DFT results

Crystal; Space group; Functional; avg. distance from Ti to its 8 NNs [angstrom]
orthorhombic ordered Hf0.5Ti0.25Zr0.25O2; Amm2; DFT (PBEsol); 2.150
monoclinic S3 Ti1; P21/m; PBE+D3(BJ); 2.501